DFT results

rhombohedral KTbS₂ (0001) on trigonal MgCl₂ (0001), lattice match 2 | r2SCAN+rVV10 with HSE06 band edges (remark: 4f levels left out) | Ev(KTbS₂) - Ev(MgCl₂) 5.96 eV | Ec(KTbS₂) - Ec(MgCl₂) 2.10 eV